initially bare W(110), then modified (added H: 21.2 per nm²), recoil ejection of W from the surface, kick along the outward normal to the W atom, which has 10 W-W and 4 W-H bonds to the surface and lies 1.21 Å below the highest atom, 0.85 nm² cell at 0 K by r2SCAN molecular dynamics (remark: not checked against measurements; the free atom's calculated spin isn't the real one's) → outward E_kin of WH4 after escape (estimate for 10.82 eV recoil) 0.34 eV, outward E_kin of WH4 after escape (estimate for 16.89 eV recoil) 6.35 eV
anatase TiO2 in I41/amd, Bi on Ti's site, net spin 0 μB at charge +1 and 1 μB at charge 0 by DD-r2SCAN (remark: one charge is never the lowest (negative U); the host also self-traps holes; such barriers missed their lab check, and real ones can be far lower) → classical hole-capture energy barrier from the crossing of the configuration-coordinate curves, initial charge 0 1.19 eV, Marcus barrier for hole capture in charge state 0 1.07 eV
clean Co(0001), reaction Cu(acac)2 → Cu(acac)* + acac* (dissociative adsorption), 0.84 nm² simulation cell by r2SCAN+rVV10 (remark: not checked against measurements) → reaction energy ΔE, separated reactants → product -2.92 eV, energy of reaction from isolated reactants to product, at the best site identified -3.37 eV
AlSb, Li(i) center, chemical potentials referenced to the elemental phases by HSE (remark: a lower state may be missing; not checked against measurements) → defect formation energy with EF halfway between the VBM and CBM -0.22 eV, defect charge state q (EF at midgap) 1 e, E_f(q = +1, EF = E_VBM) -1.10 eV
triclinic Ge4Se3S in P-1, triclinic, Te(S) center, ordered alloy by r2SCAN+rVV10 → Q_Bader(Te), q = 0 -0.39 e
ScAl7N8 in Cm, interstitial Si, an ordered alloy, with the pure elements as reservoirs by HSE (remark: a lower state may be missing; the guest may have taken a host atom's site; not checked against measurements) → E_f(q = +4, EF = E_VBM) -4.89 eV, E_f(q = +3, EF = E_VBM) -2.47 eV
MgO in Fm-3m, N on O's site next to Na on Mg's site, charge -1, spin 1/2, about C4v symmetry, nucleus: N with 5 Mg at 2.10 to 2.12 Å and 1 Na at 2.21 Å, part of the defect and with the most spin by r2SCAN on HSE06 geometries → e²Qq/h (¹⁴N) 6.64 MHz, Voronoi atomic spin population ρ 0.805 electrons
antipolar orthorhombic (Pbca) HfO2 with Ce on 6.25% of the cation sites, clamped to the polar phase's (001) plane at +3% biaxial strain, in its own lowest orientation, one quasi-random Hf30Ce2O64 cell by r2SCAN+rVV10 (remark: not checked against measurements) → smallest of the three pseudocubic lattice parameters 4.902 Å, bpc (apc ≤ bpc ≤ cpc) 5.197 Å, longest pseudocubic lattice parameter 5.409 Å
elementary step Mo(CH2CHCHCH2)3* + * → Mo(CH2CHCHCH2)2(CH2CHCCH2)* + H* on Mo(110) by rev-vdW-DF2 (remark: this method puts whole depositions too far uphill) → surface reaction energy ΔE, each adsorbate in its own cell -0.17 eV
tetragonal Zn2SnO4 in P4122, tetragonal, Cu(i) center, chemical potentials referenced to the elemental phases by r2SCAN with HSE06 band edges (remark: a lower state may be missing; not checked against measurements) → defect formation energy with EF halfway between the VBM and CBM 1.16 eV, defect charge state q (EF at midgap) 2 e
Si dangling bond (Si_2O≡Si•) near the interface of the HfO2/SiO2 stack with Si(001) (model 2), 0.5 Å into the Si from interface 4, the lower (001) face of Si against SiO2, total charge -1, reaction: Si-H → H in one of that atom's back bonds by HSE06 + transition-state theory with a kT/h prefactor (remark: one path at one site in one model; a carrier stays in the bands, so the reacting atoms have another charge; this method missed its lab check) → common logarithm of the forward rate coefficient in s⁻¹, with zero-point correction, at 125 °C -12.3, common logarithm of the forward rate coefficient in s⁻¹, with zero-point correction, at 400 °C -1.8
substitutional fluorine impurity (F_O) in an amorphous oxide of Ga and Zn in the atomic ratio 1:5, O site originally coordinated by Ga (1.81 Å) and two Zn (1.86 and 1.92 Å) by r²SCAN (remark: a learned potential made the glass; not checked against measurements; one site in one model) → Fermi level, counted upwards from the conduction band minimum, at which the ion takes two electrons and parts into a neutral O vacancy and a distant ion (charge +1) 0.38 eV
hydroxylated monoclinic ZrO2(001) surface (7.5 bridging OH/nm²), C atom (in C4H13HfN2O; bonded to 3 H and N; one of 4 alike) of the adsorbed product of the step O-Hf(NMe2)3* + H2O → O-Hf(NMe2)2(OH)* + HNMe2 (earlier: Hf(NMe2)4 binds at O-H and loses NMe2 as HNMe2), coverage = 0.93/nm2 by PBEsol ΔSCF on r2SCAN+rVV10 geometries (remark: not checked against measurements; the product may have lower forms) → C 1s CLS referenced to C bonded to 3 H and N in free Hf(NMe2)4, average of 8 like atoms -0.48 eV
orthorhombic NiSi in Pnma, orthorhombic, added Zn atom, having replaced one Ni by kick-out, that Ni pushed off its site by r²SCAN → partial charge on zinc from Bader analysis 0.29 e, atomic magnetic moment of zinc 0 μB, relaxation volume 18.9 Å3, nearest Zn–Si separation 2.40 Å, nearest Zn–Ni separation 2.42 Å
amorphous In-Ga-Zn-O (In:Ga:Zn = 3:2:1), Zn atom (bonded to 4 O; 3.15 Å from the defect) at an O vacancy holding one H (charge -1; as H on metal; the missing O was bonded to 1 In, 2 Ga and 1 Zn; nearest metals Ga at 1.8 Å, Ga at 2.2 Å, In at 2.5 Å, Ga at 3.0 Å and Zn at 3.2 Å) by r²SCAN (remark: such values missed their lab check; a learned potential made the glass; it may ionize in a larger cell; metals trap two of the electrons, and in HSE06 such forms are almost never as stable as charge +1; includes a lasting rearrangement of the glass) → ⁶⁷Zn NMR quadrupolar coupling parameter C_Q 35.6 MHz, quadrupolar asymmetry parameter ηQ 0.61
gaseous CoCl2(thf), name: dichloro(tetrahydrofuran)cobalt by ωB97M-V without VV10//ωB97X-D3(BJ) → permanent dipole moment 6.87 D
hexagonal Sc in P63/mmc, hexagonal, decohesion between adjacent (10-10) planes, fracture between adjacent planes of atoms initially 1.92 Å apart by r²SCAN (remark: a lower, probably false magnetic state was set aside) → rigid decohesion energy at an opening of 0.15 Å 0.037 J m⁻², rigid decohesion energy at an opening of 0.3 Å 0.131 J m⁻², rigid decohesion energy at an opening of 0.45 Å 0.260 J m⁻², rigid decohesion energy at an opening of 0.6 Å 0.413 J m⁻², rigid decohesion energy at an opening of 0.8 Å 0.641 J m⁻², rigid decohesion energy at an opening of 0.98 Å 0.857 J m⁻²
a bilayer of SnSSe (S-Sn-Se from the bottom) on PtSe2 in AbC CaB stacking, sites lettered from the bottom, anions in capitals, strained to a common lattice by r2SCAN+rVV10 (remark: not checked against measurements) → energy difference ΔE from the AbC AbC configuration 90.90 meV per unit cell, vertical separation between the closest atomic planes of neighboring layers 3.806 Å, electrostatic potential jump from the vacuum below to the vacuum above 354.7 mV
Ge(100)-(2×1), with one H on each dimer atom, surface Ge atom (bonded to 3 Ge, and to Si of the adsorbate; 0.1 Å above the adsorbate-free surface's top heavy atom) beside the adsorbed product of the step Ge-H* + SiH2(NEt2)2 → Ge-SiH2(NEt2)* + HNEt2, coverage 0.78 per nm² by HSE06 ΔSCF on r2SCAN+rVV10 geometries (remark: its lab check passed, but had no case like this; a 3p hole stands in for the 3d one; the product may have lower forms) → BE(Ge 3d5/2) relative to E_vac of the surface prior to adsorption (single-line experimental calibration) 33.58 eV, ΔEB(Ge 3d5/2) relative to the substrate line -0.12 eV
free-standing Hf0.5Zr0.5O2 slab (parent phase: monoclinic P21/c, orientation: (001), cation layers: 6), Hf and Zr on alternating planes, 2×1 lateral cell, bare faces, 2 In_Hf + 1 V_O in each 53 Å² cell, dopants at the film centre by r2SCAN+rVV10 (remark: not checked against measurements; the k-mesh can miss a band edge) → IP (face with the higher vacuum level prior to doping) 7.50 eV, ionisation potential at the surface with the lower vacuum level before doping 7.34 eV, EA of the face with the higher vacuum level before doping 4.16 eV, χ at the face whose vacuum level was lower before doping 3.99 eV, calculated band-gap energy (counting any surface states) 3.35 eV
amorphous In-Ga-Zn-O (In:Ga:Zn = 1:4:1), In atom (neighbours O at 2.09, 2.10, 2.16, 2.17, 2.27 and 2.60 Å; nearest metal Zn at 3.08 Å), pristine, quenched model 4 by r2SCAN ΔSCF (remark: not checked against measurements; a learned potential made the glass) → In 3d XPS binding energy shift vs. the mean over In atoms in the defect-free film -0.08 eV
(In, Lu) co-doped layered hexagonal AlN with 4.17% In and 4.17% Lu on the cation sites, layers held flat, σ = 0, single SQS configuration, Al44In2Lu2N48 by r2SCAN+rVV10 (remark: not checked against measurements) → a 3.332 Å, lattice constant c 4.219 Å
Si–Si bond breaking by F⁻ attack on Si(OH)3-Si(SiH3)3 in water (cluster model for Si), 1 M etchant, 3 more waters treated explicitly, associative channel by r2SCAN-D4/SMD//B3LYP-D4 (remark: this method missed its lab check) → complexation free energy at 25 °C (reactant complex minus separated reactants) 4.8 kJ/mol, Gibbs free energy change at 25 °C from the separated reactants to transition state 1 (Si-F bond-forming step) 38.6 kJ/mol, relative Gibbs energy of intermediate 1 (adduct, 25 °C, separated reactants = 0) 21.0 kJ/mol, G_rel of intermediate 2 after bond scission and attachment of a new group to the center (25 °C, reference: separated reactants) -17.8 kJ/mol, Gibbs energy ΔG of transition state 3 (hydrogen transfer step) with respect to infinitely separated reactants at 25 °C -10.2 kJ/mol, Gibbs free energy change from the separated reactants to the product complex at 25 °C -67.7 kJ/mol
Si, N(i)-Bi(Si) associate, net spin moment: 0 μB for charge +2, 1 μB for charge +1 by r²SCAN (remark: one charge would lose its carrier to a band; such values missed their lab check) → ΔE_rel at q = +2, initial geometry q = +1 0.15 eV, mean number of phonons emitted (Huang–Rhys factor) on relaxing in charge state +2 from the charge +1 geometry 8.7, effective mode energy in charge state +2, one-dimensional +2/+1 configuration coordinate 17 meV, ΔE_rel at q = +1, initial geometry q = +2 0.11 eV, mean number of phonons emitted (Huang–Rhys factor) on relaxing in charge state +1 from the charge +2 geometry 6.6, effective mode energy in charge state +1, one-dimensional +2/+1 configuration coordinate 16 meV
polar o-Hf0.5Zr0.5O2 with 6.25% of the cations replaced by Mg and 3.12% of the O sites left vacant as compensation, Hf15Zr15Mg2O62 SQS supercell, one configuration, matched to the polar phase's (001) plane at +2% biaxial strain, own lowest-energy orientation by r2SCAN+rVV10 (remark: not checked against measurements) → energy above the polar Pca2_1 film -14.5 meV per formula unit
Si vacancy (V_Si) near the interface of a coherent Si0.5Ge0.5 film on Si(001), Si side of interface 1, 7.5 Å in, site bound to 4 Si by r²SCAN (remark: one site in one model; shallow levels aren't counted) → equilibrium trap charge state with the Fermi level at Ev of Si0.5Ge0.5 0.00 e, favored charge state under n-type-limit conditions, EF = EC of Si0.5Ge0.5 -2 e
CH3 on C2H5-precovered Ru(10-15) (5.9 C2H5/nm²), periodic surface cell of 1.35 square nanometres by rev-vdW-DF2 (remark: the layer rearranges into a higher form than its reference, and a lower one may exist; the layer has a lower arrangement that the search missed; the search may have missed a lower arrangement of the layer) → net Bader charge of the adsorbate -0.27 e, change in surface work function after adsorption -0.08 eV, harmonic ν_max of the adsorbate 3007 1/cm
the reaction AlI2* + NiCl2* → AlClI2* + NiCl* on Al-terminated NiAl(100) by rev-vdW-DF2 → Ni–Cl distance in the transition state, breaking bond 2.42 Å, forming Al-Cl bond distance at the TS 2.53 Å, ν_imag of the transition state (magnitude, slab frozen) 92 1/cm, net Bader charge of the adsorbate at the transition state -3.08 e, ZPE correction to Ea,fwd -0.01 eV
HfZrO4 in Pc, Ta on Hf's site next to a vacancy of Zr, an ordered alloy, in its lowest form at each charge by HSE (remark: an unsure charge correction; not checked against measurements) → defect relaxation volume in charge state -4 at EF = E_VBM 8.9 Å3, relaxation volume in charge state -4 with the Fermi level at the conduction band minimum 1.9 Å3
reaction Rh(MeCp)(chd)* → Rh(MeCp)* + chd* on Rh(211) precovered with 7.9 NH per nm², 1.78 nm² cell, chd: 1,3-cyclohexadiene by optB88-vdW//rev-vdW-DF2 (remark: the same calculation in rev-vdW-DF2 missed its lab check on clean surfaces' barriers; DFT didn't follow the whole path) → forward activation barrier from the adsorbed reactant 1.59 eV, TS energy vs. gas-phase reactant 0.37 eV
clean TiN(100), surface N atom (bonded to 5 Ti, and to W of the adsorbate; level with the adsorbate-free surface's top heavy atom) beside intact adsorbed WCl5, coverage = 0.86/nm2 by PBEsol ΔSCF on r2SCAN+rVV10 geometries (remark: its lab check passed, but had no case like this) → N 1s core-level binding energy relative to EF (calibrated against one experimental peak) 397.92 eV, ΔEB(N 1s) relative to the substrate line 0.49 eV
bilayer of GaSe-type GaInSe2 (Se-Ga-In-Se from the bottom) on GaSe-type GaInSe2 (Se-In-Ga-Se from the bottom) sliding from AbbA BaaB to AbbA CbbC stacking, stacking notation starts at the bottom, capitals mark anions by rev-vdW-DF2 (remark: not checked against measurements; sensitive to the choice of valence shells) → interlayer binding energy (in AbbA CbbC stacking) 15.96 meV/Å², energy barrier for layer sliding from AbbA CbbC stacking 23.24 meV per unit cell, sliding barrier per area (out of AbbA CbbC stacking) 1.761 meV/Å², sliding barrier per unit cell out of AbbA BaaB stacking 13.26 meV per unit cell, peak interlayer shear stress (out of AbbA CbbC stacking) 386 MPa